Simulation summary

The (213) surface of tetragonal In2SeS2 [I41md, #109] was studied in r2SCAN+rVV10, where its surface energy equals 0.58 J m⁻².
Within DFT (r2SCAN), the (11-1) surface of triclinic V2AgO6 [P-1, #2] is found to have a surface energy of 0.53 J m⁻².